{"compound": "α-cristobalite SiO2(101) with 4.9 single silanols per nm²", "system": "reaction O-Sb(OEt)2* + H2S → O-Sb(OEt)(SH)* + EtOH (co-reactant's ligand exchange; following O-H* + Sb(OEt)3 → O-Sb(OEt)2* + EtOH; the grafted Sb is bonded to one O of the surface), 1.63 nm² cell", "method": "ωB97M-V//r2SCAN+rVV10 with a CCSD(T) cluster correction", "remark": "not checked against measurements", "energy of adsorption before reaction, with negative values for bound states [eV]": -0.41, "E(separated products) − E(separated reactants) [eV]": 0.11, "reaction energy excluding product desorption (separated reactants to adsorbed products) [eV]": 0.10, "ΔE_des of the gaseous product [eV]": 0.02}
{"compound": "a-Al2O3 with an areal fluorine density of 7.2×10¹⁴ cm⁻²", "system": "ligand transfer F* + AlCl2(CH3) → Cl* + AlFCl(CH3), which hands Cl to a top Al atom (originally bonded to 2 O and 2 F), surface unit cell of 1.11 nm²", "method": "ωB97M-V//r2SCAN+rVV10", "remark": "not checked against measurements; one patch of a glass that a learned potential made; the surface is metastable, as it has a lower form", "energy of adsorption before the reaction step (negative if bound) [eV]": -1.92, "energy of reaction between the separated reactants and the separated products [eV]": -0.03, "E(adsorbed products) − E(separated reactants) [eV]": -1.47, "energy change on desorption of the gaseous product [eV]": 1.44}
{"compound": "OH-covered a-InGaZnO4 with 6.9 OH sites per nm²", "system": "reaction O-H* + SiH2Cl2 → O-SiH2Cl* + HCl (first ligand exchange), 1.16 nm² surface cell", "method": "rev-vdW-DF2//r2SCAN+rVV10", "remark": "not checked against measurements; one patch of a glass that a learned potential made", "energy change on reactant adsorption (adsorbed minus separated) [eV]": -0.93, "net energy change from isolated reactants to isolated products [eV]": -0.40, "ΔE_rxn (separated reactants → separated products, best site found) [eV]": -0.58, "energy change on going from infinitely separated reactants to surface-bound products, before any desorb [eV]": -0.90, "energy required to desorb the gaseous product [eV]": 0.50}
{"compound": "Ge(111) with a monolayer of H (one on each outermost Ge atom)", "system": "etch step (*Ge)Ge(OH)3 + HF(g) → *GeH + GeF(OH)3(g) (HF breaking the last Ge-Ge back bond), 1.25 nm² supercell", "method": "HSE06-D3(BJ)//r2SCAN+rVV10", "remark": "not checked against measurements", "energy change on adsorption of the intact reactant (negative if bound) [eV]": -0.57, "net energy change from isolated reactants to isolated products [eV]": 0.30, "final-state energy relative to the separated reactants (products still adsorbed) [eV]": -0.02, "E_des of the gaseous product [eV]": 0.32}
{"compound": "H/Si(111) surface, H-covered everywhere but the reaction site", "system": "reaction AsH2C(CH3)3(g) → AsHC(CH3)3* + H* (dissociative adsorption) at two neighbouring top atoms (bare Si and bare Si), surface cell area 1.15 nm²", "method": "rev-vdW-DF2//r2SCAN+rVV10", "remark": "not checked against measurements", "energy of adsorption before reaction, with negative values for bound states [eV]": -1.27, "reaction energy relative to the separated reactants [eV]": -2.72}
{"compound": "bare wurtzite ZnO(10-10)", "system": "reaction ZrCl4 → ZrCl3* + Cl* (dissociative adsorption), 1.34 nm² surface cell", "method": "rev-vdW-DF2//r2SCAN+rVV10", "remark": "not checked against measurements", "energy change on reactant adsorption (adsorbed minus separated) [eV]": -3.61, "reaction energy relative to the separated reactants [eV]": -3.32}
{"compound": "β-Si3N4(0001) with 6.0 NH2 and 6.0 NH per nm²", "system": "reaction N-SiH(NMe2)2* + NH2 → N-SiH(NMe2)(NMeCH2)* + NH3 (hydrogen abstraction by a radical; following N-H* + SiH(NMe2)3 → N-SiH(NMe2)2* + HNMe2; the grafted Si is bonded to one NH of the surface), 1.50 nm² cell", "method": "HSE06-D3(BJ)//r2SCAN+rVV10 with a ωB97M-V cluster correction", "remark": "not checked against measurements; no other adsorption site was searched", "energy change on reactant adsorption (adsorbed minus separated) [eV]": 0.03}
{"compound": "bare monoclinic HfO2(-111)", "system": "reaction H2 → H* + H* (dissociative adsorption), 1.31 nm² cell", "method": "RPBE//r2SCAN+rVV10", "remark": "not checked against measurements", "energy change on reactant adsorption (adsorbed minus separated) [eV]": 0.04, "reaction energy relative to the separated reactants [eV]": 0.54, "reaction energy from the separated reactants to the product, at the best site found [eV]": 0.56}